DFT results

Calculations on the (100) face of MgTl$_2$SiTe$_4$ (I-42m, #121) (12.5 Å slab) with HISS yield a calculated direct band gap of 1.484 eV.